PBEsol on rescaled r2SCAN geometries run on an extra Ar atom in amorphous Ta4N5, in one cell, at the most stable site, with nearby atoms N 2.53, N 2.57, Ta 2.58, N 2.69, N 2.70, N 2.77, N 2.86, Ta 3.00, Ta 3.05, Ta 3.12 Å away, without zero-point energy (remark: not checked against measurements; a learned potential made the glass) finished: lowest solution energy per atom vs. Ar gas = 3.08 eV